Crystal  Space group  System  Theory  Remark  Result
boron nitride  #216  Na interstitial, q = +1  DFT-r2SCAN  -  onsite force constant Φ_ii of the sodium atom along any direction 45.0 eV/Å²
4H-carborundum  -  Na atom occupying a C lattice site, polytype 4H, h site, charge q = +3, relaxed off-site into a configuration resembling Na_i–V_C  DFT-PBEsol  from a small supercell, whose images affect the defect strongly; rough, as a distortion around the defect is nearly unstable  on-site spring constant k_min of sodium in the most compliant direction 3.8 eV/Å²; on-site IFC of Na (intermediate axis) 10.3 eV/Å²; largest eigenvalue of the on-site force-constant matrix of Na 13.8 eV/Å²